Calculated properties

crystal; symmetry; system; method; nearest B–Al separation [angstrom]; nearest B–Ti separation [angstrom]; separation of the boron atom from the closest ideal B-neighboring aluminum lattice site [angstrom]; B jump distance [angstrom]
Ti2AlN; P6_3/mmc; B hopping between interstitial positions, highest TS for 2D diffusion in the (001) plane, B coordination: 3 Al + 2 Ti; r2SCAN; 2.05; 2.19; 1.54; 1.70